Crystal; Symmetry; System; Theory; E_vac − EF [eV]
ReMnSr2O6 double perovskite (0 1 0); -; terminated by O over O; r2SCAN meta-GGA; 4.0
Cr6C2N; P-31m; (0001) surface, ending in N over 2 Cr; r2SCAN meta-GGA; 5.0
Sr3Zn3Al; C2/m; (001) surface, ending in SrZn over SrZn and Sr; r2SCAN meta-GGA; 2.7
In2AgAsSe2 (1 0 1); No. 119; terminated by Se over In; r2SCAN+rVV10; 4.9
GaCr2C (0001); No. 194; terminated by Cr over C; r2SCAN meta-GGA; 4.1
ordered W0.5Mo0.5 (1 0 1); No. 129; terminated by 2 Mo over WMo; r2SCAN meta-GGA; 4.0
IrSrTeO6 (10-10); No. 149; terminated by SrO2 over Ir; r2SCAN meta-GGA; 3.7
InTi2N MAX phase (10-10); -; terminated by 2 N over Ti2In; r2SCAN meta-GGA; 4.5
CaGe (0 0 1); No. 63; terminated by CaGe over CaGe; r2SCAN meta-GGA; 3.3
Ba4CaMg; P4/mmm; (101) surface, ending in Ba over Ba and CaMg; r2SCAN meta-GGA; 2.4
AlLaGe (0 0 1); No. 109; terminated by Al over La; r2SCAN meta-GGA; 4.5
La5Sb3 (0001); No. 193; terminated by 2 La over La3Sb3; r2SCAN+rVV10; 2.6
TaP (1 0 3); No. 109; terminated by P over TaP; r2SCAN meta-GGA; 4.9
α-Al8Cr5 (02-21); -; terminated by Al over 2 Cr; r2SCAN meta-GGA; 4.5
δ′-Ti2N (1 1 0); -; terminated by Ti2N over Ti2N; r2SCAN meta-GGA; 3.3
Rh3SmC (1 1 0); No. 221; terminated by SmRhC over 2 Rh; r2SCAN meta-GGA; 3.2